Calculated properties

We ran HSE06 ΔSCF on r2SCAN+rVV10 geometries on a C atom (in C6H16MoN3; bonded to 3 H and N; one of 2 alike) of the adsorbed product of the step O-Mo(NtBu)2(NMe2)* → O-Mo(NtBu)(NMe2)(NH)* + Me2C=CH2 (earlier: Mo(NtBu)2(NMe2)2 binds at O-H and loses NMe2 as HNMe2) on α-cristobalite SiO2(101) with 4.9 single silanols per nm² (coverage 0.61 per nm²) (remark: its lab check passed, but had no case like this; the product may have lower forms) and found that its C 1s binding energy (referenced to the vacuum level of the adsorbate-free surface, calibrated to one measured line) is 291.38 eV.